Task: estimate the PW91 result for orthorhombic HfZrGe2Si2 in F222 (remark: doubtful: it includes the strain energy of another functional's geometry).
Answer: formation energy referenced to the F222 phases of ZrGeSi and HfGeSi -0.622 meV per atom